formula  system  functional  remark  ²⁹Si isotropic hyperfine coupling constant [MHz]  anisotropic ²⁹Si hyperfine constant b (A∥ = a + 2b) [MHz]
c-Si  Si_i, charge +1, spin 1/2, about C3v symmetry, nucleus: Si with 4 Si at 2.35 to 2.37 Å, 4.49 Å from the atom with the most spin, mean of 3 alike  HSE06  this charge is never the stable one; the isotropic part lacks core polarization  -59.9  -2.45